Simulation summary

Crystal & Space group & System & Method & Remark & Residual resistivity [μΩ cm] & Residual resistivity per defect concentration [μΩ cm per % of sites] \\
\hline
TiSi$_{2}$ & Fddd & silicon atoms randomly occupying titanium lattice sites, 6.2 per 100 lattice sites, or 19% of the Ti sites, atoms at rest, averaged over directions & PBEsol + Kubo-Greenwood & not checked against measurements; many defects may have changed form on relaxing & 102 & 16 \\